1. erbium nickel silicide ErNiSi3 in Cmmm: r2SCAN L* (CIELAB colour) 76, redness (a*) 0.00, b* 0.00, C* value in CIELAB color space 0.00
2. ScPd2Au2 in C2/m: r2SCAN L* (CIELAB colour) 77, redness (a*) -4, b* 3, C* value in CIELAB color space 5
3. HfZr2Ni2AuZn3 in Amm2: r2SCAN L* (CIELAB colour) 82, redness (a*) -1, b* 3, C* value in CIELAB color space 3
4. BaMgIn3 in I4mm: r2SCAN L* (CIELAB colour) 82, redness (a*) 1, b* -3, C* value in CIELAB color space 3
5. La4InTe2Se in P2/m: r2SCAN+rVV10 L* (CIELAB colour) 63, redness (a*) 1, b* 13, C* value in CIELAB color space 13
6. Ti4VCo3 intermetallic in Pmmm: r2SCAN L* (CIELAB colour) 77, redness (a*) 1, b* -2, C* value in CIELAB color space 2
7. scandium hafnium arsenide Sc5HfAs6 in C2/m: r2SCAN L* (CIELAB colour) 71, redness (a*) -1, b* 1, C* value in CIELAB color space 2
8. SrMgIn2 in Cmcm: r2SCAN L* (CIELAB colour) 81, redness (a*) 2, b* -3, C* value in CIELAB color space 3